Computed values

We ran AFQMC on the volume (with the RPA's size correction) on Ga2SSi (I-42d) and found that its bulk modulus by AFQMC is 73.3 GPa, its volume by AFQMC is 21.37 Å³ per atom and its correction by AFQMC to the volume is -0.7 %.
When F3Sn (Fm-3m) is calculated with AFQMC on the volume (with the RPA's size correction), the bulk modulus by AFQMC is 55.6 GPa, the volume by AFQMC is 20.58 Å³ per atom and the correction by AFQMC to the volume is -0.1 %.
We ran AFQMC on the volume (with the RPA's size correction) on AgBiCa (P63mc) and found that its bulk modulus by AFQMC is 43 GPa, its volume by AFQMC is 26.15 Å³ per atom and its correction by AFQMC to the volume is 0.2 %.
When MgP2Sn (I-42d) is calculated with AFQMC on the volume (with the RPA's size correction), the bulk modulus by AFQMC is 65.1 GPa, the volume by AFQMC is 24.63 Å³ per atom and the correction by AFQMC to the volume is -1.6 %.